{"compound": "cadmium(II) carbonate (CdCO3)", "space_group": "Cmcm", "lab value": "CdCO3 (R-3c): formation enthalpy -750.6 kJ/mol, or -1.556 eV/atom", "method": "r2SCAN meta-GGA", "formation energy [eV per atom]": -1.5}
{"compound": "LaO", "space_group": "Cm", "method": "r²SCAN+rVV10", "formation energy [eV per atom]": -3.1}
{"compound": "Hf2PS2", "space_group": "P6_3/mmc", "method": "r²SCAN+rVV10", "formation energy [eV per atom]": -1.6}
{"compound": "Al2CuNiTa2", "space_group": "C2/m", "method": "r2SCAN meta-GGA", "formation energy [eV per atom]": -0.4}
{"compound": "ferrous tantalate (FeTa2O6)", "space_group": "P4_2/mnm", "method": "r²SCAN+rVV10", "formation energy [eV per atom]": -2.8}
{"compound": "SnIr2Te2S", "space_group": "Pc", "method": "r²SCAN+rVV10", "formation energy [eV per atom]": -0.4}
{"compound": "TiWSiO4(PO4)2", "space_group": "P-1", "method": "r²SCAN+U+rVV10", "formation energy [eV per atom]": -2.6}
{"compound": "Sr2B5O9(OH)·H2O", "space_group": "P1", "method": "r2SCAN meta-GGA", "formation energy [eV per atom]": -2.5}
{"compound": "CoW4Si", "space_group": "P4/nbm", "method": "r2SCAN meta-GGA", "formation energy [eV per atom]": -0.1}
{"compound": "AuTaV2O8", "space_group": "C2/m", "method": "r²SCAN+U", "formation energy [eV per atom]": -2.3}
{"compound": "Al4Ge3SiTe4", "space_group": "R-3m", "method": "r²SCAN+rVV10", "formation energy [eV per atom]": -0.3}
{"compound": "CsB3C2N2", "space_group": "P-6", "method": "r2SCAN meta-GGA", "formation energy [eV per atom]": -0.8}
{"compound": "Ti2CCl2", "space_group": "R-3m", "method": "r²SCAN+rVV10", "formation energy [eV per atom]": -1.7}
{"compound": "AlPd5Mn2", "space_group": "Pbam", "method": "r2SCAN meta-GGA", "formation energy [eV per atom]": -0.6}
{"compound": "Hg2GeSiP4", "space_group": "I-4", "method": "HSE06 hybrid DFT", "formation energy [eV per atom]": -0.1}
{"compound": "LiCa7Cu16O32", "space_group": "P1", "method": "r²SCAN+U", "formation energy [eV per atom]": -1.4}